Simulation summary

Compound; Symmetry; Theory; Remark; Net magnetic moment [μB/atom]
PdB3; P1; r2SCAN; -; 0.00
zinc-blende tin monocarbide; -; r2SCAN; -; 0.00
W26S53; Pm; r²SCAN+D4; -; 0.00
Mn2TiO6; Pnc2; r²SCAN+U; -; 0.00
Cu3BO6; Pnma; r2SCAN; the magnetic order is undecided; 0.20
SrInRhO4; Pnma; r2SCAN; -; 0.00
chalcopyrite lithium indium disulfide; -; r²SCAN+rVV10; -; 0.00
CaCdVO3Te; P4/nmm; r2SCAN; the magnetic order is undecided; 0.00
Rh2MnSi; Fm-3m; r2SCAN; -; 1.25
A15 Nb3Si; Pm-3n; r2SCAN; -; 0.00
ZnGaTe2I; C2221; r²SCAN+rVV10; -; 0.00
YMg3N3; R-3m; r2SCAN; -; 0.00
BeMnF6; C2; r2SCAN; -; 0.00
LiBr (lithium bromide); P63/mmc; r²SCAN+rVV10; -; 0.00
AlO(NO3); I-4; r²SCAN+rVV10; -; 0.00
ZnGa6PbAs8; F-43m; r2SCAN; -; 0.00
Ta2Au2Ge; P1; r2SCAN; -; 0.00
NaMoRe2O6; P63/mcm; r2SCAN; -; 0.00
NiTi2NbN5; P-1; r2SCAN; -; 0.00
NaPd2; Fd-3m; r2SCAN; -; 0.00
TaRe; Pm-3m; r2SCAN; -; 0.00
CaSnP2; I-42d; r²SCAN+rVV10; -; 0.00
Mn2RhPd2; Cmmm; r2SCAN; the magnetic order is undecided; 0.88
Co2Ni3In; P21/m; r2SCAN; the magnetic order is undecided; 0.85